Calculated properties

compound	system	theory	remark	result
S diffusion along the Σ17 (410)[001] symmetric tilt grain boundary in fcc Cu	-	r2SCAN	this method missed its lab check; may depend on the cell's width	migration barrier of the S interstitial or interstitialcy (along [1-40]) 1.20 eV
S diffusion along the coincidence interface between Cu (111) and the O-terminated (0001) face of α-quartz SiO<sub>2</sub>	matched at 4:1 surface cells, rotated by 0°, SiO2 strained by 2.8% and 2.8%	PBEsol	the same calculation in r2SCAN missed its lab check; an idealized interface; may depend on the cell's width	migration barrier of the S interstitial or interstitialcy (along [-101]) 1.11 eV; migration barrier of the S interstitial or interstitialcy (along [1-21]) 1.18 eV